crystal & symmetry & system & theory & median mean free path of heat carriers [nm] & median v_g of heat-carrying phonons [km/s] & κ-weighted median phonon relaxation time [ps] \\
\hline
Li2PdO2 & Immm & at 300 K & r²SCAN & 44 & 3.4 & 13 \\
triclinic CoVO₃ & P1̄ & 600 K & r²SCAN+U & 16 & 3.7 & 3.4 \\
rhombohedral MgTe & R3̄m & 300 K & r²SCAN+rVV10 & 64 & 1.7 & 30 \\
orthorhombic NaCdPO₄ & Pnma & 300 K & r²SCAN & 20 & 2.5 & 6.6 \\
orthorhombic SrI₂ & Pnma & 300 K & r²SCAN+rVV10 & 23 & 1.4 & 14 \\
BaAu2SnS4 & I222 & at 600 K & r²SCAN+rVV10 & 7.0 & 1.3 & 5.1 \\
tetragonal Ba₄Ga₄SnSe₁₂ & P4̄2₁c & 600 K & r²SCAN+rVV10 & 8.2 & 1.5 & 5.3 \\
rhombohedral Mn₂CrGeS₆ & R3 & 300 K & r²SCAN & 31 & 2.9 & 8.7 \\
Ba3MgSb2O9 & P63/mmc & at 600 K & r²SCAN & 7.6 & 2.6 & 2.9 \\
tetragonal Cd₄BeTe₅ & I4̄ & 300 K & r²SCAN+rVV10 & 190 & 1.8 & 81 \\
orthorhombic Ba₂LuInSe₅ & Cmc2₁ & 300 K & r²SCAN+rVV10 & 23 & 1.6 & 14 \\
monoclinic TiGe₂O₆ & C2/c & 300 K & r²SCAN & 6.4 & 2.8 & 2.8 \\
cubic NaLi₂Sb & Fm3̄m & 300 K & r²SCAN & 16 & 2.2 & 7.4 \\
brannerite-type MgV₂O₆ & - & 600 K & r²SCAN & 2.1 & 3.4 & 0.67 \\
monoclinic Fe₂Se₃S & Pm & 300 K & r²SCAN & 53 & 3.4 & 15 \\
cubic ZrB₁₂ & Fm3̄m & 600 K & r²SCAN & 2.7 & 5.8 & 0.48 \\
gadolinite (Y₂Be₂FeSi₂O₁₀) & - & 300 K & r²SCAN+U & 42 & 4.0 & 9.6 \\
Ba2Sr(BO3)2 & C2/m & at 300 K & r²SCAN & 20 & 2.5 & 6.2 \\
rhombohedral KLi₆TaO₆ & R3̄m & 300 K & r²SCAN & 39 & 3.2 & 13 \\
tetragonal YB₄ & P4/mbm & 300 K & r²SCAN & 390 & 5.0 & 80 \\
orthorhombic Tb₃ReO₇ & Amm2 & 300 K & r²SCAN & 31 & 2.6 & 8.8 \\
Li3P7 & P212121 & at 300 K & r²SCAN & 16 & 2.2 & 6.7 \\
Mg2V2O7 & C2/c & at 600 K & r²SCAN & 2.0 & 2.5 & 0.98 \\
trigonal IrGe₄ & P3₁21 & 600 K & r²SCAN & 38 & 2.5 & 11 \\
cubic In₇RhGeO₈ & F4̄3m & 300 K & r²SCAN & 74 & 2.9 & 29 \\
LaMoO4 & C2/c & at 300 K & r²SCAN+U & 15 & 2.9 & 4.4 \\
2H-AgGaO₂ & - & 300 K & r²SCAN & 47 & 3.6 & 13 \\
wolframite-type ScTaO₄ & - & 600 K & r²SCAN & 16 & 2.9 & 5.3 \\
cubic Cd₂Ta₂O₇ & Fd3̄m & 300 K & r²SCAN & 2.4 & 2.1 & 1.3 \\
orthorhombic CaCl₂ & Pnnm & 300 K & r²SCAN+rVV10 & 5.9 & 2.2 & 2.9 \\
triclinic CuTiF₆ & P1̄ & 300 K & r²SCAN & 6.4 & 2.6 & 2.4 \\
rhombohedral BiNiO₃ & R3 & 600 K & r²SCAN+U & 31 & 2.4 & 10 \\